Computed values

Crystal & Symmetry & System & Method & Remark & Work function Φ [eV] \\
\hline
NTi₃ & No. 167 & (10-10) face, thickness t = 7.3 Å & DFT-r2SCAN & - & 3.17 \\
AsCu₄ & No. 87 & (110) face, thickness t = 4.1 Å & DFT (LDA) & - & 4.65 \\
Ag₄Cu & No. 123 & (101) face, thickness t = 8.4 Å & DFT (LDA) & - & 4.69 \\
YSi₂ (yttrium disilicide) & - & (10-11) surface slab, thickness ~8 Å, Ge replacing the outermost Si atoms & DFT-r2SCAN & - & 4.03 \\
CrRu2 & Pnma & (100) surface, 5.1 Å film & DFT-r2SCAN & - & 4.63 \\
F₆Li₂Nb & No. 162 & (10-11) face, thickness t = 12.5 Å & r²SCAN+rVV10 & - & 3.93 \\
TiRhPtZn & I-4m2 & (100) surface, 4.0 Å film & AM05 & - & 4.44 \\
NbS₃SeW & No. 6 & 2D sheet, 2-layer slab & TM & doubtful & 5.64 \\